{"formula": "HgCd4S5", "sg": "I-4", "xc": "r²SCAN", "ΔEf [eV atom⁻¹]": -0.7}
{"formula": "CrPS3", "sg": "C2/m", "xc": "rev-vdW-DF2", "ΔEf [eV atom⁻¹]": -0.5}